Calculations on cubic Ba1 O6 Sr1 Zr2 [Fm-3m] with PBE yield a calculated E_gap of 3.3 eV.